Relaxed structures from a DFT study of N on Se's site next to a vacancy of Se in WSe2 (P63/mmc); 2H polytype, at the measured lattice

They can include metastable forms, forms that only their symmetry keeps from distorting, and reference structures, such as a clean host or a free molecule. Many lattices were held, and may come from another functional. Learned potentials proposed many of the starting structures, and made any amorphous part.

A supercell with the defect (1 N, 46 Se and 24 W atoms, net moment 1 μB), relaxed in r2SCAN:
71
Lattice="-9.846 5.6846 0 -9.846 -5.6846 0 3.282 0 12.96" pbc="T T T"
Se -8.199 -4.737 1.566
Se -13.12 -1.897 1.572
Se -9.84 -1.897 1.571
Se -6.556 -1.896 1.57
Se -3.269 -1.893 1.574
Se -14.759 0.947 1.571
Se -11.481 0.946 1.57
Se -8.198 0.947 1.571
Se -4.914 0.945 1.574
Se -1.636 0.938 1.573
Se -9.847 3.789 1.568
Se -6.556 3.786 1.566
W -9.837 -3.794 3.237
W -6.557 -3.792 3.236
W -14.762 -0.949 3.237
W -11.478 -0.948 3.238
W -8.196 -0.949 3.237
W -4.913 -0.949 3.239
W -1.631 -0.95 3.247
W -13.118 1.895 3.238
W -9.838 1.896 3.237
W -6.555 1.896 3.238
W -3.271 1.892 3.24
W -8.197 4.735 3.227
Se -8.197 -4.746 4.902
Se -13.122 -1.896 4.904
Se -9.838 -1.897 4.902
Se -6.557 -1.898 4.904
Se -3.276 -1.898 4.909
Se -14.763 0.947 4.902
Se -11.478 0.946 4.905
Se -8.199 0.946 4.903
Se -4.916 0.947 4.904
Se -1.631 0.946 4.909
Se -9.83 3.791 4.905
Se -6.562 3.792 4.903
Se -9.826 -3.797 8.036
Se -6.602 -3.83 8.048
Se -14.8 -0.942 8.028
Se -6.568 1.903 8.021
Se -4.922 -0.963 8.052
Se -1.579 -0.966 8.064
Se -11.489 -0.93 8.051
Se -8.208 -0.939 8.073
Se -13.137 1.895 8.081
Se -3.279 1.895 8.064
Se -9.828 1.974 8.066
N -8.158 4.749 9.154
W -8.262 -4.755 9.709
W -13.139 -1.878 9.715
W -9.869 -1.896 9.727
W -6.564 -1.914 9.721
W -3.276 -1.876 9.733
W -14.807 0.929 9.723
W -4.937 0.933 9.718
W -1.618 0.942 9.714
W -11.47 0.958 9.728
W -8.203 0.983 9.717
W -6.563 3.756 9.677
W -9.781 3.858 9.743
Se -9.843 -3.806 11.402
Se -6.627 -3.836 11.385
Se -14.832 -0.973 11.38
Se -4.928 -0.953 11.395
Se -11.499 -0.936 11.393
Se -8.209 -0.934 11.37
Se -1.592 -0.936 11.398
Se -13.141 1.893 11.371
Se -6.572 1.924 11.39
Se -3.278 1.893 11.367
Se -9.819 1.962 11.391

A supercell with the defect (1 N, 46 Se and 24 W atoms, net moment 1 μB), relaxed in HSE06:
71
Lattice="-9.846 5.6846 0 -9.846 -5.6846 0 3.282 0 12.96" pbc="T T T"
Se -8.197 -4.738 1.581
Se -13.118 -1.898 1.586
Se -9.838 -1.898 1.585
Se -6.554 -1.898 1.585
Se -3.268 -1.895 1.588
Se -14.758 0.945 1.585
Se -11.479 0.945 1.585
Se -8.196 0.945 1.585
Se -4.912 0.943 1.587
Se -1.633 0.938 1.587
Se -9.844 3.787 1.583
Se -6.554 3.785 1.582
W -9.835 -3.794 3.238
W -6.555 -3.793 3.238
W -14.76 -0.951 3.238
W -4.912 -0.951 3.24
W -1.629 -0.951 3.246
W -11.477 -0.949 3.239
W -8.194 -0.95 3.238
W -13.117 1.893 3.24
W -9.836 1.894 3.238
W -6.553 1.894 3.239
W -3.269 1.891 3.24
W -8.195 4.734 3.23
Se -8.195 -4.747 4.89
Se -13.12 -1.898 4.892
Se -9.836 -1.897 4.891
Se -6.556 -1.9 4.892
Se -3.274 -1.9 4.896
Se -14.761 0.945 4.891
Se -11.476 0.945 4.893
Se -8.196 0.945 4.892
Se -4.913 0.946 4.893
Se -1.629 0.945 4.896
Se -9.829 3.789 4.893
Se -6.559 3.79 4.891
Se -9.837 -3.787 8.041
Se -14.806 -0.943 8.047
Se -6.565 1.905 8.037
Se -6.592 -3.82 8.053
Se -4.922 -0.96 8.061
Se -1.579 -0.969 8.077
Se -11.497 -0.929 8.063
Se -8.211 -0.937 8.082
Se -13.14 1.894 8.091
Se -3.282 1.895 8.077
Se -9.836 1.973 8.079
N -8.159 4.766 9.168
W -8.257 -4.736 9.696
W -13.143 -1.88 9.716
W -9.873 -1.892 9.723
W -6.564 -1.909 9.718
W -3.277 -1.879 9.729
W -14.808 0.932 9.723
W -4.936 0.932 9.718
W -1.619 0.942 9.711
W -11.476 0.958 9.729
W -8.206 0.982 9.715
W -9.769 3.85 9.741
W -6.581 3.755 9.684
Se -9.844 -3.801 11.384
Se -6.626 -3.826 11.371
Se -14.835 -0.975 11.367
Se -4.929 -0.953 11.38
Se -11.503 -0.938 11.38
Se -8.212 -0.934 11.354
Se -1.591 -0.94 11.378
Se -13.143 1.894 11.36
Se -6.573 1.916 11.378
Se -3.278 1.891 11.354
Se -9.822 1.953 11.377

A supercell with the defect (1 N, 46 Se and 24 W atoms, net moment 1 μB), relaxed in PBEsol:
71
Lattice="-9.846 5.6846 0 -9.846 -5.6846 0 3.282 0 12.96" pbc="T T T"
Se -8.196 -4.735 1.562
Se -13.116 -1.897 1.569
Se -9.836 -1.896 1.567
Se -6.553 -1.895 1.567
Se -3.268 -1.893 1.573
Se -14.756 0.948 1.568
Se -11.478 0.948 1.567
Se -8.195 0.947 1.567
Se -4.91 0.946 1.571
Se -1.632 0.941 1.572
Se -9.841 3.79 1.566
Se -6.551 3.787 1.563
W -9.833 -3.791 3.238
W -6.553 -3.791 3.236
W -14.757 -0.948 3.237
W -11.474 -0.947 3.238
W -8.192 -0.947 3.237
W -4.91 -0.948 3.24
W -1.628 -0.949 3.247
W -13.115 1.895 3.24
W -9.834 1.897 3.237
W -6.551 1.896 3.238
W -3.267 1.893 3.241
W -8.193 4.737 3.228
Se -8.193 -4.743 4.903
Se -13.117 -1.895 4.908
Se -9.834 -1.895 4.906
Se -6.555 -1.898 4.908
Se -3.274 -1.898 4.912
Se -14.76 0.947 4.907
Se -11.474 0.947 4.908
Se -8.195 0.947 4.907
Se -4.913 0.948 4.909
Se -1.627 0.947 4.913
Se -9.827 3.791 4.906
Se -6.556 3.792 4.904
Se -4.932 -0.963 8.047
Se -14.78 -0.945 8.017
Se -11.48 -0.933 8.045
Se -6.572 1.902 8.016
Se -9.812 -3.805 8.053
Se -6.62 -3.84 8.061
Se -1.605 -0.965 8.051
Se -8.21 -0.939 8.073
Se -13.14 1.896 8.076
Se -3.282 1.897 8.055
Se -9.832 1.968 8.06
N -8.172 4.718 9.139
W -8.266 -4.801 9.737
W -13.131 -1.876 9.713
W -9.867 -1.896 9.733
W -6.568 -1.914 9.725
W -3.287 -1.871 9.733
W -14.805 0.923 9.722
W -4.94 0.936 9.712
W -1.629 0.94 9.712
W -11.471 0.957 9.724
W -8.205 0.986 9.717
W -6.546 3.779 9.661
W -9.822 3.873 9.739
Se -9.853 -3.809 11.406
Se -6.623 -3.838 11.388
Se -14.816 -0.97 11.384
Se -11.497 -0.934 11.399
Se -8.209 -0.929 11.377
Se -4.937 -0.946 11.398
Se -1.619 -0.926 11.41
Se -13.142 1.893 11.372
Se -6.568 1.944 11.38
Se -3.283 1.896 11.368
Se -9.832 1.969 11.388

A supercell with the defect (1 N, 46 Se and 24 W atoms, net moment 1 μB), relaxed in RPBE:
71
Lattice="-9.846 5.6846 0 -9.846 -5.6846 0 3.282 0 12.96" pbc="T T T"
Se -8.2 -4.733 1.544
Se -9.84 -1.894 1.548
Se -6.557 -1.894 1.55
Se -3.27 -1.888 1.549
Se -14.762 0.95 1.549
Se -11.481 0.951 1.549
Se -9.847 3.794 1.544
Se -6.556 3.79 1.547
Se -13.122 -1.893 1.55
Se -4.916 0.949 1.552
Se -1.635 0.941 1.55
Se -8.199 0.952 1.55
W -9.836 -3.79 3.239
W -6.557 -3.79 3.239
W -14.762 -0.945 3.24
W -11.477 -0.945 3.239
W -8.197 -0.945 3.239
W -4.913 -0.945 3.24
W -1.63 -0.947 3.247
W -13.119 1.9 3.239
W -9.838 1.902 3.239
W -6.556 1.899 3.242
W -3.271 1.896 3.24
W -8.198 4.74 3.231
Se -8.198 -4.743 4.93
Se -13.121 -1.893 4.929
Se -9.838 -1.893 4.929
Se -6.558 -1.895 4.928
Se -3.277 -1.894 4.933
Se -8.2 0.95 4.93
Se -14.763 0.952 4.929
Se -11.479 0.95 4.928
Se -4.916 0.95 4.93
Se -1.631 0.95 4.932
Se -9.83 3.796 4.933
Se -6.563 3.797 4.93
Se -9.809 -3.813 8.033
Se -6.616 -3.845 8.038
Se -4.929 -0.965 8.03
Se -1.6 -0.965 8.027
Se -14.776 -0.945 7.992
Se -11.474 -0.937 8.028
Se -6.571 1.901 7.993
Se -3.279 1.894 8.037
Se -9.824 1.963 8.035
Se -8.206 -0.945 8.054
Se -13.133 1.895 8.056
N -8.169 4.714 9.102
W -8.261 -4.806 9.733
W -13.129 -1.878 9.714
W -9.861 -1.903 9.735
W -6.566 -1.921 9.726
W -3.28 -1.873 9.734
W -14.8 0.921 9.72
W -4.94 0.937 9.713
W -1.625 0.936 9.715
W -11.465 0.956 9.724
W -8.202 0.983 9.717
W -6.54 3.778 9.656
W -9.82 3.869 9.732
Se -9.844 -3.82 11.43
Se -6.62 -3.848 11.409
Se -14.819 -0.97 11.404
Se -11.492 -0.937 11.419
Se -8.204 -0.932 11.398
Se -4.933 -0.948 11.417
Se -1.608 -0.931 11.432
Se -13.137 1.89 11.391
Se -6.57 1.95 11.401
Se -3.281 1.894 11.39
Se -9.823 1.972 11.409
